DFT results

compound & case & method & remark & log10 of the reaction probability per collision from the gas (300 °C, if the layer doesn't block it) \\
\hline
bond cleavage in NH₃* yielding NH₂* and H* on the (110) facet of Mo after preadsorption of 2.3 C5H4Et per nm² & 1.75 nm² surface supercell & harmonic transition-state theory on RPBE//rev-vdW-DF2 & any barrier to entering the layer is left out & -9.6 \\
reaction H2* → 2 H* on Ru(0001) precovered with 0.6 cymene per nm² & 1.59 nm² cell, cymene: p-cymene & harmonic transition-state theory on r²SCAN+rVV10//rev-vdW-DF2 & the same calculation in rev-vdW-DF2 missed its lab check on clean surfaces' barriers; any barrier to entering the layer is left out & 0.0 \\
reaction Rh(hfac)(CO)2* → Rh(CF3C(O)CC(CF3)O)(CO)2* + H* on Rh(211) precovered with 1.1 hfac per nm² & 1.78 nm² cell, hfac: hexafluoroacetylacetonate & harmonic transition-state theory on RPBE//rev-vdW-DF2 & a lower path, on which other bonds change too, may exist; may be too fast, as any rise to the separated fragments isn't counted & -25.7 \\